Simulation summary

[DFT (r2SCAN)] orthorhombic calcium nickel gallium carbide (Ca2Ni2GaC) (space group Immm), neutral vacant C site (Va_C), supercell of 24 atoms: density of states within about 0.4 eV of the Fermi energy = 0.451 states/eV per atom
[BLYP] monoclinic intermetallic V6Pd3NiAg2 (space group C2/m): density of states within about 0.4 eV of the Fermi energy = 1.066 states/eV per atom
[DFT (r2SCAN)] tetragonal ytterbium palladium silicide (YbPd2Si2) (space group I4/mmm), neutral vacant Yb site (Va_Yb), supercell of 25 atoms: density of states within about 0.4 eV of the Fermi energy = 0.495 states/eV per atom
[BEEF-vdW] LuAgSn (space group P31m), Bi substituting for Sn (next to 3 Ag and 6 Lu), 1 in 9: density of states within about 0.4 eV of the Fermi energy = 0.287 states/eV per atom
[DFT (r2SCAN)] half-Heusler YbNiSb, Al replacing Ni (Al_Ni), substituted fraction x = 1/8 (remark: 4f moments left out): density of states within about 0.4 eV of the Fermi energy = 0.733 states/eV per atom, total spin magnetic moment of the cell = 0.001 Bohr magnetons, largest on-site spin moment = 0.000 Bohr magnetons
[DFT-PBEsol] trigonal uranium vanadium oxide (UV2O6) (space group P-31m), neutral vacant vanadium site (Va_V), supercell of 27 atoms (remark: doubtful): density of states within about 0.4 eV of the Fermi energy = 0.801 states/eV per atom, spin polarization near the Fermi level = 73.98 %
[hybrid DFT (HSE06)] tetragonal lanthanum iridium rhodium germanide (La2Ir3RhGe4) (space group P-4m2), neutral Rh on the Ge site (Rh_Ge) (site 1 of 3), supercell of 30 atoms: density of states within about 0.4 eV of the Fermi energy = 0.415 states/eV per atom
[hybrid DFT (HSE06)] tetragonal hafnium iridium nickel silicide (Hf2IrNi3Si4) (space group P-4m2), vanadium replacing Hf, substituted fraction x = 1/8: density of states within about 0.4 eV of the Fermi energy = 0.232 states/eV per atom, spin polarization near the Fermi level = 5.16 %, total spin magnetic moment of the cell = 1.89 Bohr magnetons, largest on-site spin moment = 2.305 Bohr magnetons